First-principles data

r2SCAN+rVV10 with HSE06 band edges gives Pd (111) in contact with BaO-ended BaZrO3 (001) (cubic perovskite structure) an n-type SBH of 2.60 eV.
r2SCAN with HSE06 band edges gives Be on AlGaSb2(110) (remark: this method failed a lab check: a barrier's change between two contacts on one III–V crystal; this method failed a lab check: a barrier's change between two nitrides or other such compounds on Si or Ge) an n-type SBH of 0.23 eV and a p-type SBH of 0.62 eV.
r2SCAN+rVV10 with HSE06 band edges gives W(110) on C(110) (diamond structure) an n-type SBH of 4.11 eV.
r2SCAN with HSE06 band edges predicts that FeB4 in contact with 3C-SiC (110) (remark: this method failed its lab check) has an n-type SBH of 0.51 eV and a p-type SBH of 1.71 eV.
r2SCAN+rVV10 with HSE06 band edges gives ML GeSe in contact with W (100) (remark: the sheet didn't stay whole; this method failed a lab check: a barrier's change between two contacts, against spectra) an n-type SBH of 0.933 eV and a p-type SBH of 0.937 eV.
r2SCAN with HSE06 band edges predicts that Hf3Ge2 in contact with CdS (10-10) (remark: this method failed its lab check) has an n-type SBH of -0.05 eV and a p-type SBH of 2.21 eV.
r2SCAN+rVV10 with HSE06 band edges gives Pb (111) in contact with ZnF2 (110) (rutile structure) an n-type SBH of 0.60 eV.
Experimentally, Pt on Ge has a Schottky barrier for electrons of 0.58 eV (n-type, I-V). r2SCAN with HSE06 band edges gives Pt on Ge(110) an n-type SBH of 0.62 eV and a p-type SBH of 0.03 eV.
r2SCAN with HSE06 band edges predicts that SrGe on AlN(0001) (remark: this method failed its lab check) has an n-type SBH of 1.41 eV and a p-type SBH of 4.20 eV.
r2SCAN+rVV10 with HSE06 band edges predicts that the Hf2Si (211) (I4/mcm)/MoTe2 (0001) (P63/mmc) contact (remark: this method failed a lab check: a barrier's change between two metals on one substrate) has an n-type SBH of 0.40 eV and a p-type SBH of 0.81 eV.
r2SCAN with HSE06 band edges gives Ru2Si on Si(001), with segregated Se (remark: this method failed its lab check) an n-type SBH of 0.46 eV and a p-type SBH of 0.66 eV.
r2SCAN+rVV10 with HSE06 band edges gives the YGe (010) (Cmcm)/SrCaGe (001) (Pnma) contact (remark: this method failed a lab check: a barrier's change between two metals on one substrate) an n-type SBH of 0.40 eV and a p-type SBH of 0.46 eV.
r2SCAN+rVV10 with HSE06 band edges gives the Ti (0001) (P63/mmc)/Si2N2O (110) (Cmc21) contact (remark: this method failed a lab check: a barrier's change between two metals on one substrate) an n-type SBH of 2.99 eV and a p-type SBH of 3.66 eV.
r2SCAN with hybrid band edges predicts that a-Hf0.9Ta0.1O1.49N0.37 deposited on GaN (remark: a learned potential made the glass; this method failed a lab check: barrier for electrons) has a conduction band offset (barrier for electrons) of 0.995 eV.
r2SCAN with HSE06 band edges gives ZrGe in contact with GaAs (100) (remark: this method failed its lab check) an n-type SBH of 0.74 eV and a p-type SBH of 0.49 eV.
r2SCAN+rVV10 with HSE06 band edges predicts that P63/mmc Zr(0001) on P-3m1 La2O3(0001) (remark: this method failed a lab check: a barrier's change between two metals on one substrate) has an n-type SBH of 1.04 eV and a p-type SBH of 4.23 eV.
r2SCAN+rVV10 with HSE06 band edges gives Pnma PtSi(101) on I41/amd HfSiO4(101) (remark: this method failed a lab check: a barrier's change between two metals on one substrate) an n-type SBH of 4.33 eV and a p-type SBH of 2.96 eV.
r2SCAN with HSE06 band edges gives TaN in contact with BAs (001) (remark: this method failed a lab check: a barrier's change between two contacts on one III–V crystal; this method failed a lab check: a barrier's change between two nitrides or other such compounds on Si or Ge) an n-type SBH of 1.24 eV and a p-type SBH of 0.53 eV.
r2SCAN with HSE06 band edges predicts that Ru2Si in contact with CdS (000-1) (remark: this method failed a lab check: a barrier's change between two contacts on one III–V crystal; this method failed a lab check: a barrier's change between two nitrides or other such compounds on Si or Ge) has an n-type SBH of 1.04 eV and a p-type SBH of 1.13 eV.
r2SCAN+rVV10 with HSE06 band edges gives La (111) in contact with BaF2 (111) (fluorite structure) an n-type SBH of 1.76 eV.
r2SCAN with HSE06 band edges gives NbRh in contact with InAs (100) (remark: this method failed its lab check) an n-type SBH of -0.22 eV and a p-type SBH of 0.47 eV.
r2SCAN+rVV10 with HSE06 band edges predicts that CoAl (110) in contact with MgSiN2 (010) (β-NaFeO2 structure) has an n-type SBH of 2.67 eV.
r2SCAN with HSE06 band edges gives Ag3Sb in contact with CdTe (001) (remark: this method failed its lab check) an n-type SBH of 0.65 eV and a p-type SBH of 0.59 eV.
r2SCAN+rVV10 with HSE06 band edges gives Cd (0001) in contact with In2O3 (110) (bixbyite structure) an n-type SBH of -0.11 eV.
r2SCAN with HSE06 band edges predicts that OsO2 in contact with InGaP2 (110) (remark: this method failed its lab check) has an n-type SBH of 0.92 eV and a p-type SBH of 0.81 eV.
r2SCAN with HSE06 band edges predicts that IrGe in contact with InAs (100) (remark: this method failed a lab check: a barrier's change between two contacts on one III–V crystal; this method failed a lab check: a barrier's change between two nitrides or other such compounds on Si or Ge) has an n-type SBH of -0.30 eV and a p-type SBH of 0.54 eV.
r2SCAN+rVV10 with HSE06 band edges predicts that K (110) in contact with BaO (001) (rock salt structure) has an n-type SBH of 0.34 eV.
r2SCAN with HSE06 band edges gives Ta2Ni in contact with InP (100) (remark: this method failed its lab check) an n-type SBH of 0.43 eV and a p-type SBH of 0.91 eV.
r2SCAN with HSE06 band edges gives PdCoO2 in contact with AlN (000-1) (remark: this method failed its lab check) an n-type SBH of 5.30 eV and a p-type SBH of 0.31 eV.
r2SCAN with HSE06 band edges gives Ti in contact with BeTe (001) (remark: this method failed a lab check: a barrier's change between two contacts on one III–V crystal; this method failed a lab check: a barrier's change between two nitrides or other such compounds on Si or Ge) an n-type SBH of 1.61 eV and a p-type SBH of 0.80 eV.
r2SCAN+rVV10 with HSE06 band edges predicts that C2/m CuAl(001) on Fm-3m MnO(100) (remark: this method failed a lab check: a barrier's change between two metals on one substrate) has an n-type SBH of 0.61 eV and a p-type SBH of 2.40 eV.
r2SCAN with HSE06 band edges gives TiGe2 in contact with CdZnTe2 (001) (remark: this method failed a lab check: a barrier's change between two contacts on one III–V crystal; this method failed a lab check: a barrier's change between two nitrides or other such compounds on Si or Ge) an n-type SBH of 0.52 eV and a p-type SBH of 0.95 eV.